Computed values

Q: What does PBEsol+DMFT give for La2PdSi in Amm2?
A: The largest lasting magnetic moment of any d shell in the paramagnetic regime is 0.018 Bohr magnetons, the largest instantaneous d-shell moment m_inst is 0.761 Bohr magnetons and the m*/m_band is 1.003.

Task: estimate the PBEsol+DMFT result for L12 Pd₃Ti ((001) biaxial strain, ε = +2%).
Answer: largest lasting magnetic moment of any d shell in the paramagnetic regime 0.203 Bohr magnetons, largest instantaneous d-shell moment m_inst 1.603 Bohr magnetons and m*/m_band 1.234

Q: What does PBEsol+DMFT give for L12 Ni₃Pt in Pm-3m, cubic ((110) biaxial strain, ε = -2%)?
A: The largest lasting magnetic moment of any d shell in the paramagnetic regime is 0.311 Bohr magnetons, the largest instantaneous d-shell moment m_inst is 1.053 Bohr magnetons and the m*/m_band is 1.940.

Task: estimate the PBEsol+DMFT result for TiTa2WN4 in P3m1.
Answer: largest lasting magnetic moment of any d shell in the paramagnetic regime 0.120 Bohr magnetons, largest instantaneous d-shell moment m_inst 1.448 Bohr magnetons and m*/m_band 1.116

Task: estimate the PBEsol+DMFT result for rhombohedral BaNiSn₂ in R-3m, rhombohedral.
Answer: largest lasting magnetic moment of any d shell in the paramagnetic regime 0.037 Bohr magnetons, largest instantaneous d-shell moment m_inst 0.925 Bohr magnetons and m*/m_band 1.095

Q: What does PBEsol+DMFT give for hexagonal Co₅Nb in P-62m, hexagonal?
A: The largest lasting magnetic moment of any d shell in the paramagnetic regime is 0.390 Bohr magnetons, the largest instantaneous d-shell moment m_inst is 1.737 Bohr magnetons and the m*/m_band is 1.680.

Task: estimate the PBEsol+DMFT result for orthorhombic GaV in Cmcm, orthorhombic ((001) biaxial strain, ε = -1.5%).
Answer: largest lasting magnetic moment of any d shell in the paramagnetic regime 0.264 Bohr magnetons, largest instantaneous d-shell moment m_inst 1.939 Bohr magnetons and m*/m_band 1.351

Task: estimate the PBEsol+DMFT result for cubic AlMn₃ in Fm-3m, cubic (remark: not the ground state).
Answer: largest lasting magnetic moment of any d shell in the paramagnetic regime 2.881 Bohr magnetons and largest instantaneous d-shell moment m_inst 3.238 Bohr magnetons